First-principles data

| crystal | symmetry | case | functional | remark | result |
|---|---|---|---|---|---|
| InGa3Al4N8 | P3m1, #156 | +1.5% uniaxial strain parallel to [0001] | EV93 | - | directionally averaged hole effective mass (harmonic mean) 0.821 m_0 |
| Ba5SnS6 | C2/m, #12 | - | DFT (r2SCAN) | doubtful | directionally averaged hole effective mass (harmonic mean) 1.707 m_0 |
| Pb2P2O7 | C2/m, #12 | - | mTASK | - | directionally averaged hole effective mass (harmonic mean) 0.806 m_0; median energy of optical transitions 10.87 eV |
| Pb3CdSSe3 | Imm2, #44 | uniaxial ε_[100] = +2%, ε⊥ = 0 | DFT (r2SCAN) | - | directionally averaged hole effective mass (harmonic mean) 0.257 m_0 |
| BSiSbN4 | R3, #146 | - | N12 | - | directionally averaged hole effective mass (harmonic mean) 1.621 m_0 |
| BaCaNH | P63mc | +2.4% uniaxial strain along [0001] | hybrid DFT (HSE06) | doubtful: two programs disagree under PBEsol | directionally averaged hole effective mass (harmonic mean) 1.720 m_0 |
| Ca2ScBiO6 | R-3 | - | WC | - | directionally averaged hole effective mass (harmonic mean) 1.492 m_0 |
| ZrSnPtS6 | P3m1, #156 | +1% (0001) biaxial strain | MVS | - | directionally averaged hole effective mass (harmonic mean) 1.986 m_0 |